formula  space group  case  theory  remark  result
Au12Mn3Sc  P4/mmm, no. 123  fixed ScMn3Pd12 cell  PBEsol+DMFT  -  largest long-lived d-shell local moment in the paramagnetic state 3.689 Bohr magnetons; maximum equal-time d-shell moment 3.778 Bohr magnetons
V2Nb2Si4As3P  I4mm, no. 107  -  AM05  doubtful: it includes the strain energy of another functional's geometry  formation enthalpy -0.61 eV/atom
CuPbO2  Cmmm, no. 65  fixed CaCuO2 cell  PBEsol  -  Debye temperature ΘD from the average sound velocity 301.5 K
Bi4Lu2O9  C2/m, no. 12  -  r²SCAN  -  mean Lu-site bond distance (CN = 8) 2.377 Å
Al5PtRu5Nb  I-4m2, no. 119  -  HSE06  -  elastic stiffness c33 422.8 GPa; elastic stiffness c44 122.0 GPa; ν (Hill average) 0.263; longitudinal wave velocity of the polycrystalline aggregate 6.600 km s⁻¹; transverse wave speed cT in a polycrystalline solid 3.740 km s⁻¹; Debye temperature ΘD from the average sound velocity 518.2 K
ReMoS4  P-3m1, no. 164  P = 1.5 GPa  r²SCAN  -  average DOS within approximately ±0.4 eV of the Fermi level 0.516 states/eV per atom
HfNbS3Te  P3m1  -0.75% uniaxial strain along [1-100]  r2SCAN+rVV10  -  length of lattice vector a 3.553 Å; lattice parameter c 12.31 Å; density 6.083 g/cm³; average nearest-neighbour interatomic distance 2.559 Å; shortest Hf nearest-neighbour distance 2.484 Å; longest Hf bond length in the first coordination shell 2.485 Å
GaInAg2Se4  I-4, no. 82  -  HSE06  -  formation enthalpy -0.47 eV/atom
CrMoW2N4  P-6, no. 174  -  r²SCAN  doubtful  net magnetization 0.19 μ_B/atom
Hg5SSeTe3  R3m, no. 160  under biaxial strain of +1.6% in the (0001) plane  SOGGA  -  energy relative to the unstrained structure 3.790 meV/atom; direction-averaged in-plane stress σip (positive for tension) 1.220 GPa
Ga2InBP4  P1, no. 1  -  HSE06  -  density 4.193 g/cm³; average nearest-neighbour interatomic distance 2.196 Å; length of lattice vector a 7.560 Å; length of lattice vector b 7.546 Å; lattice parameter c 7.583 Å
Zn4CuCaBaGe3  P-4m2, no. 115  (001)-plane biaxial strain: +3%, cell clamped out of plane  PBEsol  -  average DOS within approximately ±0.4 eV of the Fermi level 0.345 states/eV per atom; energy relative to the unstrained structure 14.41 meV/atom; direction-averaged in-plane stress σip (positive for tension) 3.702 GPa